With LAK on r2SCAN geometries, we obtain for an O atom (bonded to 1 In and 2 Ga at 1.82 to 2.10 Å) (the lower in coupling of 2 such) in low-density non-crystalline InGaZnO$_{4}$ (mass density 4.75 g/cm³) (pristine, quenched model 4) (remark: such values missed their lab check; a learned potential made the glass) an electric quadrupole coupling constant C_Q of the O-17 nucleus of 3.59 MHz.